| compound | symmetry | functional | vibrational Helmholtz free energy at 50 K [meV per atom] | vibrational Helmholtz free energy at 100 K [meV per atom] | vibrational Helmholtz free energy at 200 K [meV per atom] | vibrational Helmholtz free energy at 298 K [meV per atom] | vibrational Helmholtz free energy at 600 K [meV per atom] | vibrational Helmholtz free energy at 1000 K [meV per atom] |
|---|---|---|---|---|---|---|---|---|
| D0a Cu3Ti | - | r2SCAN | 33 | 30 | 14 | -13 | -139 | -365 |
| Bi2LuO4Br | #123 | r2SCAN | 46 | 43 | 26 | 1 | -116 | -330 |
| Ca7H12Cl2 | #174 | r2SCAN | 109 | 108 | 101 | 89 | 24 | -110 |
| Sn2Y | #63 | r2SCAN | 20 | 13 | -14 | -52 | -215 | -491 |
| KMgBi | P4/nmm | r²SCAN+rVV10 | 22 | 15 | -11 | -50 | -210 | -484 |
| lanthanum oxyorthosilicate | #15 | r2SCAN | 69 | 67 | 56 | 37 | -55 | -232 |
| InBeLa3S7 | #173 | r2SCAN | 37 | 33 | 16 | -12 | -138 | -364 |
| IrCo7 | #225 | r2SCAN | 36 | 33 | 19 | -6 | -125 | -342 |